Computed values

HfTi₃Cu₂ (P4mm) | vdW-DF3-opt1 | average DOS within approximately ±0.2 eV of the Fermi level 0.633 states/eV per atom
Ag₂TcI₆ (R-3), two-dimensional structure, 2 layers | DFT-LDA (remark: doubtful: the average over energy may be far from the value at the Fermi level itself, and can even change the other way) | average DOS within approximately ±0.2 eV of the Fermi level 1.006 states/eV per atom
AgInSn₃ (C2/m), (0 0 1) surface, 11.6 Å film | v2-sregTM | average DOS within approximately ±0.2 eV of the Fermi level 0.401 states/eV per atom
Ru3ZnSi2 (P4/mmm), (110) surface, 8.2 Å film | r2SCAN meta-GGA | average DOS within approximately ±0.2 eV of the Fermi level 0.691 states/eV per atom
Hf2AsP (P63/mmc), (11-20) surface, 5.5 Å film | r2SCAN meta-GGA | average DOS within approximately ±0.2 eV of the Fermi level 0.359 states/eV per atom
MgNi₅P₂ (Immm), (0 1 0) surface, 6.4 Å film | r2SCAN meta-GGA | average DOS within approximately ±0.2 eV of the Fermi level 0.872 states/eV per atom
CuZn₃Ga (Cmcm), (0 1 0) surface, 11.5 Å film | r2SCAN+rVV10 (remark: doubtful) | average DOS within approximately ±0.2 eV of the Fermi level 0.308 states/eV per atom
Y3PdAl3Si2 (P-62m), (10-10) surface, 11.8 Å film | DFT-LDA | average DOS within approximately ±0.2 eV of the Fermi level 0.325 states/eV per atom
Ti₃Mo (Imma), (1 1 0) surface, 4.5 Å film | optB88-vdW | average DOS within approximately ±0.2 eV of the Fermi level 1.361 states/eV per atom
RhNi₃Al₄ (P4/mmm), (1 1 0) surface, 4.1 Å film | HSEsol (remark: doubtful) | average DOS within approximately ±0.2 eV of the Fermi level 0.486 states/eV per atom
HfZr₄CN₄ (Imm2), (0 1 0) surface, 9.1 Å film | r2SCAN meta-GGA | average DOS within approximately ±0.2 eV of the Fermi level 0.309 states/eV per atom
Ba₃Sr₂In₄ (P-3m1), (10-11) surface, 18.4 Å film | WC | average DOS within approximately ±0.2 eV of the Fermi level 0.725 states/eV per atom
Ir8In (I4/mmm), (100) surface, 8.2 Å film | HSE06 hybrid DFT | average DOS within approximately ±0.2 eV of the Fermi level 0.905 states/eV per atom
IrPt₂ (P-3m1) | HSE06 hybrid DFT | average DOS within approximately ±0.2 eV of the Fermi level 1.090 states/eV per atom | average vF 4.838 10⁵ m/s
CaRhP (P213), (001) surface, 6.1 Å film | HSE06 hybrid DFT | average DOS within approximately ±0.2 eV of the Fermi level 0.470 states/eV per atom
Nb₄Ru₅Zn (P4/mmm) | vdW-DF2 | average DOS within approximately ±0.2 eV of the Fermi level 1.055 states/eV per atom
VPt₃Zn₂ (P4/mmm), (1 0 1) surface, 10.7 Å film | vdW-DF3-opt1 | average DOS within approximately ±0.2 eV of the Fermi level 0.551 states/eV per atom
NbPt₂Pd₆ (C2/m) | HSE06 hybrid DFT | average DOS within approximately ±0.2 eV of the Fermi level 0.523 states/eV per atom
Ti₅WGe₂Si₂ (Cmmm) | HSE06 hybrid DFT | average DOS within approximately ±0.2 eV of the Fermi level 0.505 states/eV per atom
NbW2 (P-3m1) | HSE06 hybrid DFT | average DOS within approximately ±0.2 eV of the Fermi level 0.366 states/eV per atom
Ti₃Ir (Fm-3m), (1 1 0) surface, 8.8 Å film | r2SCAN meta-GGA | average DOS within approximately ±0.2 eV of the Fermi level 1.480 states/eV per atom
NbMoS₂Se₂ (Cm) | HSEsol | average DOS within approximately ±0.2 eV of the Fermi level 0.344 states/eV per atom
Pt₂Ga₂Al (P-3m1), (10-10) surface, 11.0 Å film | r2SCAN+SOC | average DOS within approximately ±0.2 eV of the Fermi level 0.306 states/eV per atom
PtPd8As2 (C2/m), (110) surface, 7.7 Å film | DFT-LDA | average DOS within approximately ±0.2 eV of the Fermi level 0.654 states/eV per atom
LaAuAs (P6₃/mmc), (11-20) surface, 4.4 Å film | N12 | average DOS within approximately ±0.2 eV of the Fermi level 0.735 states/eV per atom
AgCu2Al (Pmmn), (100) surface, 12.9 Å film | HSE06 hybrid DFT | average DOS within approximately ±0.2 eV of the Fermi level 0.311 states/eV per atom
YScPd2 (P4/mmm), (110) surface, 4.7 Å film | DFT-LDA (remark: doubtful) | average DOS within approximately ±0.2 eV of the Fermi level 0.835 states/eV per atom
Nb₄Mo (I4/m), (1 1 0) surface, 10.3 Å film | r2SCAN meta-GGA | average DOS within approximately ±0.2 eV of the Fermi level 1.006 states/eV per atom
VNbO₄ (Cmm2), (1 0 0) surface, 9.9 Å film | GAM | average DOS within approximately ±0.2 eV of the Fermi level 0.429 states/eV per atom | degree of spin polarisation around EF 46.85 % | highest spin magnetic moment among all atomic sites 2.063 μ_B
NiCu₄ (I4/m) | r2SCAN meta-GGA | average DOS within approximately ±0.2 eV of the Fermi level 0.407 states/eV per atom
LaPtAuGa₂ (P4/nmm) | DFT (PBEsol) (remark: doubtful) | average DOS within approximately ±0.2 eV of the Fermi level 0.534 states/eV per atom
PdNiCu₂ (R-3m), (11-20) surface, 3.9 Å film | DFT (PBEsol) | average DOS within approximately ±0.2 eV of the Fermi level 0.984 states/eV per atom | degree of spin polarisation around EF -41.22 % | highest spin magnetic moment among all atomic sites 0.635 μ_B